We ran r2SCAN on the vacancy–La complex (V(O)–La(Al)) in alpha-Al2O3 (charge 0) (remark: the vacancy's electrons may be shared out unevenly) and found that its Bader charge of O (mean over 2 atoms 2.6 Å from the defect's centre, the higher in value of 2 sorts there) is -1.58 e, its Bader charge of O (one atom 2.7 Å from the defect's centre) is -1.69 e, its Bader charge of O (one atom 2.8 Å from the defect's centre) is -1.67 e, its Bader charge of O (one atom 3.2 Å from the defect's centre, the lower in value of 2 sorts there) is -1.69 e, its Bader charge of O (one atom 3.2 Å from the defect's centre, the higher in value of 2 sorts there) is -1.63 e and its Bader charge of O (mean over 2 atoms 3.3 Å from the defect's centre) is -1.71 e. When one Au atom on free-standing monolayer h-BN with a single B vacancy, at 6% biaxial tension is calculated with rev-vdW-DF2 on r2SCAN+rVV10 geometries (remark: not checked against measurements; assumes that the spin changes freely; leaving the opening costs more), the barrier to pass through the sheet from where it lands is 0.35 eV. We ran PBE0-D3(BJ)//ωB97X-D3(BJ) on electron-impact ion-pair formation from gas-phase Si5H12 producing Si(SiH3)3⁻ and SiH3⁺ (remark: not checked against measurements) and found that its thermochemical threshold energy at 0 K is 8.89 eV. When a surface Ru atom (bonded to 6 Al and 4 Ru, and to N of the adsorbate; 0.1 Å above the adsorbate-free surface's top heavy atom) beside intact adsorbed aniline on pristine RuAl(110) (coverage 1.00 per nm²) is calculated with PBEsol ΔSCF on r2SCAN+rVV10 geometries (remark: its lab check passed, but had no case like this), the core-level Ru 3d5/2 binding-energy shift (relative to the substrate's own line) is 0.13 eV.